We ran DFT-PBEsol on tetragonal Hf<sub>2</sub>ZrC<sub>3</sub> [#139] and found that its formation energy is -0.98 eV/atom.

We ran DFT-PBE on a 2D form of InSe and found that its lattice constant a is 4.091 Å, its mean distance to the nearest neighbour is 2.683 Å, its height between the outermost atoms is 5.375 Å, its shortest distance from Se to its first shell of neighbours is 2.683 Å and its longest distance from Se to its first shell of neighbours is 2.683 Å.

When ZrTiSi2 [Cmmm] is calculated with DFT (LDA) (remark: doubtful), the mean Fermi velocity is 3.920 10⁵ m/s.

When InGaSe2 [P-6m2] is calculated with GW (G₀W₀@PBE), the theoretical band gap is 1.22 eV.

We ran DFT-PBEsol on cubic KNbH<sub>3</sub> [#221] (+2% biaxial strain in the (111) plane) and found that its energy relative to the unstrained cell is 3.416 meV/atom and its mean in-plane stress, positive in tension is 2.741 GPa.

We ran DFT-PBE on tetragonal Al<sub>2</sub>GaAs<sub>3</sub> [#119] (+3% biaxial strain in the (110) plane) and found that its volume is 24.4 Å³/atom.

We ran DFT (LDA) on KLaO2 [R-3m] and found that its theoretical band gap is 3.58 eV.

We ran DFT-PBEsol on Zr<sub>2</sub>InC MAX phase [#194] (-1.5% biaxial strain in the (0001) plane) and found that its density of states within about 0.2 eV of the Fermi level is 0.284 states/eV per atom, its energy relative to the unstrained cell is 8.398 meV/atom and its mean in-plane stress, positive in tension is -4.735 GPa.

When rhombohedral ordered AlP<sub>0.5</sub>As<sub>0.5</sub> [#160] is calculated with r²SCAN+D3(BJ) (remark: doubtful: it includes the strain energy of another functional's geometry), the formation energy is -0.66 eV/atom.

We ran DFT-HSE06 on monoclinic CdCoSeTe [#8] and found that its largest spin moment on one atom is 2.371 μB.

We ran rSCAN on Pb2ZrTiO6 [P4mm] and found that its theoretical band gap is 2.75 eV.

When rhombohedral ordered Sn<sub>0.25</sub>Si<sub>0.25</sub>Ge<sub>0.5</sub> [#160] (+1% biaxial strain in the (0001) plane) is calculated with DFT-PBE, the lattice constant a is 4.215 Å, the lattice constant c is 20.44 Å, the density is 4.626 g/cm³, the mean distance to the nearest neighbour is 2.499 Å, the shortest distance from Ge to its first shell of neighbours is 2.416 Å and the longest distance from Ge to its first shell of neighbours is 2.689 Å.